According to HISS, Cu$_{4}$Ni$_{3}$Co (Cmm2) has a magnetization M of 0.6 μB per atom.